According to r2SCAN+rVV10, the reaction Al(CH3)3(g) → Al(CH3)2* + CH3* (dissociative adsorption; Al(CH3)2 goes to the N atom and CH3 to the Ga atom) at two bonded surface atoms (bare Ga and bare N) on bare GaN(10-10) surface (cell cross-section 1.32 nm² parallel to the surface) (remark: this method missed its lab check on barriers; no saddle was found) has an activation barrier (from the start of the path) of 0.00 eV.

According to a collision-limit estimate on PBE0-D3(BJ), the gas-phase reaction SeMe(nPr) → SeMe + nPr (remark: not checked against measurements) has a log10 of an upper bound on the high-pressure rate constant in s⁻¹ (200 °C) of -8.7, a log10 of an upper bound on the high-pressure rate constant in s⁻¹ (300 °C) of -3.9 and a log10 of an upper bound on the high-pressure rate constant in s⁻¹ (400 °C) of -0.5.

At the one-shot HSE06 on r2SCAN+rVV10 orbitals and geometries level, a free-standing (100) slab of polar orthorhombic (Pca21) Hf0.5Zr0.5O2 with 5 cation layers (clean slab, c as the polar axis, Hf layers alternating with Zr layers) (remark: not checked against measurements) shows a surface energy (mean of both faces) of 1.44 J/m2, an energy relative to the bulk monoclinic (P21/c) phase of 523.4 meV per cation and an energy of the crystal that it was cut from relative to the bulk monoclinic (P21/c) phase of 66.1 meV per cation.

At the HSE06 hybrid DFT level, Si replacing Al in the Mo(110) / a-Al2O3 / Mo(110) stack with 6.2 O atoms per nm² in excess (interface 1, 2.9 Å from the electrode's outermost plane, site with 5 O neighbours, 8.9×10¹³ per cm²) (remark: one site in one model; includes another atom's leaving its site; includes a wider rearrangement of the stack; a hybrid's energy for a metal is a doubtful reference; not checked against measurements) shows a formation energy at the electrode's Fermi level (against Si and fcc Al) of 0.44 eV.

At the optB88-vdW//rev-vdW-DF2 level, splitting of CH2C(O)CHCCHC* into co-products CCHCCHCO* and CH2* on the (111) face of rhodium (remark: the same calculation in rev-vdW-DF2 missed its lab check) shows an activation barrier from the adsorbed reactant of 1.15 eV.

According to r2SCAN+rVV10, the reaction Hf(OtBu)4 → Hf(OtBu)3* + OtBu* (Hf(OtBu)4 = tetrakis(tert-butoxo)hafnium) at a full inhibitor layer of butanethiol (bound by BuSH → C4H9* + S* + ½ H2; 2.7 per nm²), less one molecule per cell, on bare W(110) (1.48 nm² cell) (remark: not checked against measurements; the inhibitors move aside, over an unknown barrier) has a reaction energy (from the separated reactants to the adsorbed products) of -0.44 eV.

At the harmonic transition-state theory on rev-vdW-DF2 level, splitting of CHOH* into co-products CH* and OH* on the (10-15) face of ruthenium (remark: this method missed its lab check on barriers) shows a log10 of the forward rate constant in s⁻¹ (200 °C) of 7.7, a log10 of the forward rate constant in s⁻¹ (300 °C) of 8.5, a log10 of the forward rate constant in s⁻¹ (400 °C) of 9.1 and a log10 of the backward rate constant in s⁻¹ (300 °C, per site at unit coverages) of -4.8.

According to rev-vdW-DF2, NiCl on the Al/Ni-terminated (110) surface of NiAl at an initial CH coverage of 6.4 nm⁻² (0.94 nm² of surface per periodic cell) (remark: the surface itself rearranges; the layer rearranges into a lower form than its reference) has a net Bader charge on the adsorbate of -0.48 e, a work function change on adsorption of 0.19 eV and a highest harmonic wavenumber of the adsorbate of 325 cm-1.

According to r2SCAN-D4//ωB97X-D3(BJ), the bimolecular oxidative-addition reaction between Co(CH2CHCH2)(CO)2(g) and NH3(g) producing CoH(CH2CHCH2)(NH2)(CO)2(g) (remark: the same calculation in ωB97M-V missed its lab check on transition metals' reaction enthalpies; a species has a lower, rearranged form) has a reaction enthalpy at 298 K of 97.9 kJ/mol.

At the transition-state theory on HSE06-D3(BJ)//r2SCAN+rVV10 level, the reaction GeH3* → GeH* + H2(g) (elimination from an adsorbed fragment; the group's H leaves with one of its own H atoms) at the two atoms of one dimer (Ge-GeH3 and Ge-H) on otherwise H-covered Si(001)-2×1 (2.36 nm² cell) (remark: not checked against measurements; a lower path may exist) shows a log10 of the rate constant of crossing the barrier in s⁻¹ (400 °C) of -0.4, a log10 of the rate constant of crossing the barrier in s⁻¹ (600 °C) of 2.8, a log10 of the rate constant of crossing the barrier in s⁻¹ (800 °C) of 4.8 and a log10 of the rate constant of crossing the barrier in s⁻¹ (1000 °C) of 6.2.

According to transition-state theory on optB88-vdW//r2SCAN+rVV10, MoO2Cl2 adsorbed on a full inhibitor layer of 3-hexyne (bound by hexyne → C6H9* + ½ H2; 3.3 per nm²) on bare Mo(110) (1.54 nm² cell, gas at 10 Pa) (remark: not checked against measurements; the adsorbed precursor is ionized, so this holds only at about one per cell; with estimated vibrations) has a log10 of the equilibrium fractional coverage by the intact molecule, ignoring reactions (400 °C) of -7.8.

At the ωB97M-V//ωB97X-D3(BJ) level, gaseous BCl(NCO) (name: chloro(isocyanato)boron) (remark: not checked against measurements) shows an adiabatic electron affinity of 1.34 eV.